Computed values

compound	theory	energy relative to the initial configuration [eV]
Si: the Si(001) surface with 4 Cl added and 2 Si removed, structure 3bce2b	PBEsol	-0.29
HfO2: polar orthorhombic HfO2 with 3 Si and 1 H added, and 3 Hf removed, in charge state −1, structure b54c11	PBEsol	-1.86
Ru: the Ru(0001) surface with 1 O and 2 H added, structure a32b97	r²SCAN	-0.30
SiO2: α-quartz with 3 O added, in charge state −2, structure b5348b	r²SCAN	-0.50